compound, symmetry, case, method, remark, result, experimental value
Co3InSnS2, R-3m, -, rev-vdW-DF2, -, calculated E_g^dir 0.389 eV, -
WN, P6₃mc, -1% uniaxial strain along [0001], DFT-PBEsol, -, unit-cell edge length a 5.696 Å; unit-cell edge length c 5.682 Å; density 16.46 g/cc; average nearest-neighbor distance ⟨d_NN⟩ 2.153 Å; shortest W nearest-neighbour distance 2.142 Å; maximum distance from W to its first-shell neighbors 2.207 Å, "unstrained WN (hexagonal, P-6m2): density 15940 kg/m³"
ZnPb₃O₄, I4mm, -, r2SCAN+rVV10, -, volume per atom 18.7 A^3/atom, -
NiCuAl, F4̄3m, on the lattice of RuCuAl, DFT-PBEsol, -, density of states within about 0.2 eV of the Fermi energy 0.566 states/eV per atom; average v_F 6.873 10⁵ m/s; maximum site-projected spin moment 0.000 Bohr magnetons, -
AlB3N4, Imm2, -, PET-MAD-S 1.6+D3(BJ) (machine-learned potential), without LO-TO splitting, highest Γ-point phonon frequency 1548 1/cm, -
MoAg, Cmmm, -2% biaxial strain in the (100) plane, MACE-MPA-0 (machine-learned potential), -, energy difference ΔE with respect to the unstrained lattice 2.309 meV per atom; direction-averaged in-plane stress σ_ip (positive for tension) -1.120 GPa, -
Au₂ZnO₄, I4₁/amd, -, DFT-r2SCAN, -, softest optical mode frequency at q = 0 (negative if unstable) 54.93 1/cm, -
Ce₂HfO₆, I4/mmm, -, DFT-PBEsol, -, calculated E_gap 1.98 eV, -
NbWSSe₃, P3m1, -0.5% biaxial strain in the (0001) plane, GFN1-xTB (tight binding), -, volume per atom 17.7 A^3/atom, -
Ga₂AlP₃, Imm2, -, HSE06@PBE, -, calculated E_gap 2.28 eV, -
CsCNS, Pnma, +3.6% shear strain between [010] and [001], PET-OMAD-S+D3(BJ) (machine-learned potential), -, energy difference ΔE with respect to the unstrained lattice 0.114 meV per atom; shearing stress (τ) 0.048 GPa, -
YSc₄InN₆, Cm, -, DFT-r2SCAN, -, volume per atom 12.2 A^3/atom, -